Computed values

compound & space group & case & functional & result \\
\hline
orthorhombic B2NP & Cmm2 & - & PBE+D3(BJ) & hole effective mass mh* harmonically averaged over directions 0.474 m_0 \\
ZrTiSiGe & Pm & at 3 GPa & LDA & maximum distance from Si to its first-shell neighbors 2.886 angstrom; dilatation ΔV/V -1.889 % \\
trigonal ordered Mg0.5Cd0.5Te & P3m1 & -0.75% biaxial strain in the (0001) plane & PBEsol & lowest Γ-point phonon frequency excluding acoustic modes (imaginary reported as negative) 30.97 cm^-1; direction-averaged optical dielectric constant 6.913 \\
tetragonal Zr2HfSiO8 & I-4 & at 20 GPa & PBE & volume per atom 10 Å³/atom \\
SnCuO2 & P4/nmm & - & rev-vdW-DF2 & calculated band-gap energy 0.0 eV \\
BiSbTe3 & - & sheet, +0.8% biaxial strain in its plane & PBE0@PBE & calculated band-gap energy 1.7 eV \\
plumbous oxide (PbO) & - & two-dimensional (2D) nanosheet, +2% uniaxial strain along a shortest lattice vector & PBE & electron affinity (EA) 2.0 eV \\
orthorhombic ordered Zr0.2Hf0.8N & Immm & - & PET-OMAD-S (machine-learned potential) & lowest Γ-point phonon frequency excluding acoustic modes (imaginary reported as negative) 107.6 cm^-1 \\